DFT results

bare GaN(10-10), surface Ga atom (bonded to 4 N, and to Mo of the adsorbate; 1.2 Å below the adsorbate-free surface's top heavy atom) beside the adsorbed product of the step MoO2Cl2 → MoO2Cl* + Cl*, coverage 1.01 per nm² by r2SCAN on r2SCAN+rVV10 geometries (remark: the product may have lower forms) -> net Bader charge of the gallium atom in the ground state 1.53 e, final-state Bader charge of Ga, including the core-hole charge 1.84 e
single Ga atom on freestanding 1H-phase MoS2 monolayer with two S vacancies on opposite faces at nearest sites, at the site where it adsorbs by r2SCAN+rVV10 -> QB(Ga) 0.44 e, Hirshfeld-partitioned spin magnetization on Ga 0.02 μ_B, total magnetisation 1 μ_B, minimum Ga–Mo separation 3.16 Å
clean (010) surface of β-Ga2O3, surface Ga atom (bonded to 3 O, and to Cl of the adsorbate; 0.1 Å below the adsorbate-free surface's top heavy atom; one of 2 alike) beside the adsorbed product of the step MoO2Cl2 → MoO2Cl* + Cl*, adsorbate coverage of 0.73 per nm² by r2SCAN on r2SCAN+rVV10 geometries (remark: the surface is metastable, as it has a lower form; the product may have lower forms) -> net Bader charge of the gallium atom in the ground state 1.82 e, final-state Bader charge of Ga, including the core-hole charge 2.17 e, range (max − min) of Ga 2p3/2 shifts over like atoms in the initial-state approximation 0.29 eV
zinc-blende gallium arsenide [F-43m, no. 216], As vacancy (V_{As}), net charge +3 e by r2SCAN -> ⟨q_Bader⟩ over 4 Ga atoms at 3.0 Å from the defect centre 0.61 e, ⟨q_Bader⟩ over 12 As atoms at 4.1 Å from the defect centre -0.65 e
rhodium aluminide [Pm-3m, no. 221], substitutional Ga on the Al sublattice at an anti-phase boundary on (110), 1/2[1-11] shift, after a sideways translation away from the ideal geometry by r2SCAN -> Bader charge of Ga at the site nearest the fault plane 0.48 e, shortest interatomic distance from Ga at the site adjacent to the fault plane (closest site) 2.555 Å, Q_Bader(Ga), far from the fault 0.60 e, shortest bond length of Ga in the bulk-like region away from the fault 2.582 Å, relaxation volume at a bulk-like site far from the fault plane 0.5 Å3
SiO2 (amorphous, dried, strained and exposed Si, free OH: 1.4/nm²), Ga atom (in C2H6Ga; bonded to 2 C, and to O of the surface) of reacted GaMe3 (split into C2H6Ga (on O) and CH3 (on Si)), adsorbate coverage of 0.69 per nm² by r2SCAN on r2SCAN+rVV10 geometries (remark: one small patch, and a learned potential made the glass; the surface is metastable, as it has a lower form; other products may be lower) -> net Bader charge of the gallium atom in the ground state 1.41 e, final-state Bader charge of Ga, including the core-hole charge 1.72 e, increase in the adsorbate's Bader electron population with the core hole (an overestimate of the charge transfer) 0.21
IGZO [P2/m, no. 10], vacancy–Si defect pair (V_{O}–Si_{Ga}), Ga and Zn ordered in rows, charge +1, on the O site with 2 Ga at 1.88 to 2.15 Å and 2 Zn at 1.97 Å, atom: Ga with 4 O at 1.93 to 2.49 Å, 1.6 Å from the defect by r2SCAN (remark: the vacancy's electrons may be shared out unevenly) -> net Bader charge on Ga in the ground state 1.26 e, change in Ga Bader charge relative to the perfect crystal -0.67 e
isolated Ga atom dissolved in a-SiOC (9% C, no H), q = +1, mean over supercells by r2SCAN (remark: the glass is a bond-switching model) -> Bader net charge qB of Ga at the initial site of the migration path 0.88 e, net spin moment at the initial site of the migration path 0 μ_B, nearest-neighbor distance of Ga in the initial state of migration 2.46 Å, strain energy of the amorphous host at the initial state of the hop 0.29 eV
hydroxylated monoclinic HfO2(-111), with 2.3 terminal OH and 2.3 bridging OH per nm², Ga atom (bonded to 3 C, and to O of the surface) of intact adsorbed GaMe3, coverage 0.76 per nm² by r2SCAN on r2SCAN+rVV10 geometries -> net Bader charge of the gallium atom in the ground state 1.36 e, final-state Bader charge of Ga, including the core-hole charge 1.64 e, increase in the adsorbate's Bader electron population with the core hole (an overestimate of the charge transfer) 0.17
gallium interstitial in hydrogenated SiCN glass, 21 at.% hydrogen, q = 0, mean over supercells by r2SCAN (remark: the glass is a bond-switching model; the guest binds to a flaw of the glass in some cells) -> Bader net charge qB of Ga at the initial site of the migration path 0.97 e, net spin moment at the initial site of the migration path 1 μ_B, nearest-neighbor distance of Ga in the initial state of migration 1.98 Å, strain energy of the amorphous host at the initial state of the hop 2.50 eV
normal-density amorphous SiO2 prepared by bond switching with a single Ga interstitial, q = +1, mean over supercells by r2SCAN (remark: the glass is a bond-switching model) -> Bader net charge qB of Ga at the initial site of the migration path 0.88 e, net spin moment at the initial site of the migration path 0 μ_B, nearest-neighbor distance of Ga in the initial state of migration 2.51 Å, strain energy of the amorphous host at the initial state of the hop 0.30 eV
B4 zinc oxide, vacancy–Ga defect pair (V_{Zn}–Ga_{Zn}), charge -1, atom: Ga with 4 O at 1.81 to 1.89 Å, part of the defect by r2SCAN -> net Bader charge on Ga in the ground state 1.86 e
molybdenum disilicide [I4/mmm, no. 139], Ga substituting for Mo at the (110) stacking fault, R = 1/4[1-11] by r2SCAN -> Bader charge of Ga at the site nearest the fault plane 0.39 e, shortest interatomic distance from Ga at the site adjacent to the fault plane (closest site) 2.513 Å, Q_Bader(Ga), far from the fault 0.36 e, shortest bond length of Ga in the bulk-like region away from the fault 2.663 Å, relaxation volume at a bulk-like site far from the fault plane 4.6 Å3
titanium nitride [Fm-3m, no. 225], Ga substituting for Ti at the unstable stacking fault for 1/2[1-10] slip on (110) by r2SCAN -> Bader charge of Ga at the site nearest the fault plane 1.66 e, shortest interatomic distance from Ga at the site adjacent to the fault plane (closest site) 1.926 Å, Q_Bader(Ga), far from the fault 1.76 e, shortest bond length of Ga in the bulk-like region away from the fault 2.086 Å, relaxation volume at a bulk-like site far from the fault plane 0.5 Å3
single Ga atom on freestanding pristine monolayer 1H-MoTe2, at the site where it adsorbs by r2SCAN+rVV10 -> QB(Ga) 0.45 e, Hirshfeld-partitioned spin magnetization on Ga 0.00 μ_B, total magnetisation 1 μ_B, minimum Ga–Te separation 2.87 Å
indium antimonide [F-43m, no. 216], In-site Ga at the (111) ISF, net charge 0 e by r2SCAN (VASP) -> Bader charge of Ga at the site nearest the fault plane 0.4 e, minimum Ga–Sb separation for the site nearest the fault plane 2.697 Å, off-center displacement of Ga at the site closest to the fault plane 0.01 Å, Q_Bader(Ga), far from the fault 0.4 e, d_min(Ga–Sb) far from the fault 2.698 Å, distance of the Ga atom from its ideal site in the bulk-like region far from the fault 0.00 Å